Calculated properties

PET-OMat-S+D3(BJ) (machine-learned potential) run on ordered W0.5Mo0.5S2 [P-6m2], (0001) plane strained biaxially by -2% finished: ΔE vs. the undeformed cell = 12.30 meV atom⁻¹, average in-plane normal stress (+ tensile, − compressive) = -5.750 GPa